According to harmonic transition-state theory on RPBE//rev-vdW-DF2, the reaction Ti(N(CH3)2)2Cl* + AlH(CH3)2Cl* → TiH(N(CH3)2)2Cl* + Al(CH3)2Cl* on Al-terminated γ-TiAl(110) (remark: a bond is so stretched that an adsorbate may be little more than its pieces; the barrier may be far too high, as the path may not begin at the reactant's lowest pose) has a log₁₀(k_1/s⁻¹), forward step, per site with θ = 1 for each adsorbed reactant, T = 200 °C of 2.1, a log₁₀(k_1/s⁻¹), forward step, per site with θ = 1 for each adsorbed reactant, T = 300 °C of 3.9 and a log₁₀(k_1/s⁻¹), forward step, per site with θ = 1 for each adsorbed reactant, T = 400 °C of 5.1.